Calculations on the Y-Zr-Au compound Y2ZrAu6 (C2/m) with DFT-r2SCAN yield a calculated VBM–CBM gap of 0.0 eV.
Calculations on ordered CsSrSb0.5P0.5 (P4mm) with DFT-HSE06 yield a calculated VBM–CBM gap of 2.0 eV.
Calculations on Ge4 Se9 (Pca2_1) with r²SCAN+rVV10 yield a calculated VBM–CBM gap of 1.7 eV.
With DFT-HSE06, we obtain for H2 La1 Mg1 P1 (P4mm) a calculated VBM–CBM gap of 1.7 eV.
With r²SCAN+rVV10, we obtain for C10H18Cl4CoN2O2 (P-1) a calculated VBM–CBM gap of 2.2 eV.
Calculations on the Sr-Ag-Ga compound SrAg3Ga3 (P2_1/m) with DFT-r2SCAN yield a calculated VBM–CBM gap of 0.0 eV.
Calculations on NaAgPbF6 (P42nm) with DFT-HSE06 yield a calculated VBM–CBM gap of 2.0 eV.
Calculations on Ir3PdSi4 (Pm) with DFT-r2SCAN yield a calculated VBM–CBM gap of 0.0 eV.
Calculations on PdPt2AuO6 (palladium platinum gold oxide) (Cmmm) with DFT-HSE06 yield a calculated VBM–CBM gap of 0.9 eV.
With DFT-HSE06, we obtain for F5 O7 V6 (P1) a calculated VBM–CBM gap of 1.1 eV.
With DFT-HSE06, we obtain for As1 Li1 Mg1 O4 (Pnma) a calculated VBM–CBM gap of 5.8 eV.
Calculations on Rb3TlBr4 (rubidium thallium bromide) (I4/mmm) with DFT-HSE06 yield a calculated VBM–CBM gap of 4.2 eV.
Calculations on the Y-Hf-Rh compound YHfRh (Pnma) with DFT-r2SCAN yield a calculated VBM–CBM gap of 0.0 eV.
Calculations on IrAl6Ge2 (P-62m) with DFT-r2SCAN yield a calculated VBM–CBM gap of 0.0 eV.
Calculations on K3Pr2AcSe6 (potassium praseodymium actinium selenide) (C2/m) with DFT-HSE06 (remark: 4f levels left out) yield a calculated VBM–CBM gap of 2.9 eV.
Calculations on Ca2GaSnN (P21/m) with DFT-HSE06 yield a calculated VBM–CBM gap of 0.0 eV.
Calculations on Ag5GaAl2 (Pbam) with DFT-r2SCAN yield a calculated VBM–CBM gap of 0.0 eV.
With DFT-HSE06, we obtain for C13H13N3O5 (P-1) a calculated VBM–CBM gap of 2.1 eV.
With DFT-HSE06, we obtain for K3USn2Se6 (C2/m) a calculated VBM–CBM gap of 1.3 eV.
Calculations on AgBi2CuSe4 (silver bismuth copper selenide) (Pmn2_1) with DFT-HSE06 yield a calculated VBM–CBM gap of 1.0 eV.
Calculations on O4 Pa2 Te1 (R-3m) with DFT-HSE06 yield a calculated VBM–CBM gap of 0.6 eV.
With DFT-r2SCAN, we obtain for Ca3Pd9AuB2 (calcium palladium gold boride) (P-3m1) a calculated VBM–CBM gap of 0.0 eV.
With DFT-HSE06, we obtain for mercurous azide (P2_1/c) a calculated VBM–CBM gap of 3.1 eV.
Calculations on LaBi3O4Br4 (Amm2) with DFT-HSE06 yield a calculated VBM–CBM gap of 3.1 eV.